DFT results

Compound  Space group  Functional  Result
tetragonal EuLaSb  I4/mmm  r²SCAN+rVV10  net spin moment 2.87 μ_B/atom
orthorhombic ScCdCsTe₃  Cmcm  r²SCAN+rVV10  formation energy per atom -1.17 eV/atom